Computed values

| Formula | Symmetry | Method | Volume [Å³ per atom] |
|---|---|---|---|
| Si2N3H | P63/m | r2SCAN+rVV10 | 12.3 |
| tetragonal Cr3PtN | No. 115 | r²SCAN | 12.4 |
| orthorhombic RuTeS | No. 62 | r2SCAN+rVV10 | 20.1 |
| monoclinic Ag2Hg2GeO5 | No. 5 | r2SCAN+rVV10 | 15.1 |
| orthorhombic CaPbCdSnTe4 | No. 47 | r2SCAN+rVV10 | 31.5 |
| tetragonal Mn2AlGe | No. 123 | r²SCAN | 14.5 |
| hexagonal Ga3O4 | No. 186 | r²SCAN | 11.6 |
| ScRh2 | Fd-3m | r²SCAN | 16.2 |
| Cs12BaI14 | R-3 | r²SCAN | 50.2 |
| KLaReTcO6 | P21/m | HSE | 12.4 |
| ScPt2Ga | Fm-3m | r²SCAN | 16.1 |
| Co21Ga2B6 | Fm-3m | r²SCAN | 9.7 |
| monoclinic BaTi3Ga5 | No. 11 | r²SCAN | 20.1 |
| orthorhombic ordered LaErIn1.5Al0.5 | No. 42 | r²SCAN | 27.4 |
| Na2GaBO4 | P-1 | r²SCAN | 10.3 |
| monoclinic CaCu3HfTc3O12 | No. 11 | r2SCAN+U | 10.8 |
| V2Tc8Mn6Ru8AlSi7 | Fm-3m | r²SCAN | 12.9 |
| orthorhombic Li3LaAs2 | No. 60 | r²SCAN | 20.1 |
| monoclinic Ga5RuO4 | No. 11 | r²SCAN | 11.9 |
| monoclinic K2CoO3 | No. 11 | r²SCAN | 17.2 |
| rhombohedral CuIrO2 | No. 166 | r²SCAN | 12.2 |
| Cu2SnTaTe5 | P-1 | r2SCAN+rVV10 | 28.6 |
| monoclinic Si2S5 | No. 15 | r2SCAN+rVV10 | 26.0 |
| rhombohedral Mg3GeO5 | No. 166 | r²SCAN | 9.9 |
| K2V3O8 fresnoite | - | r2SCAN+U | 16.0 |
| orthorhombic Lu2Zn2O5 | No. 29 | r²SCAN | 12.6 |
| Pb2InSbTe4 | R-3m | r2SCAN+rVV10 | 33.2 |
| ScAg3GaBi3 | P4mm | r2SCAN+rVV10 | 23.2 |
| InHfPSe6 | P-1 | r2SCAN+rVV10 | 26.3 |
| orthorhombic CaCu2O3 | No. 59 | r²SCAN | 12.2 |
| monoclinic ZnNiSb2S5 | No. 6 | r2SCAN+rVV10 | 23.4 |
| Sc4TiN5 | I4/mmm | r²SCAN | 10.9 |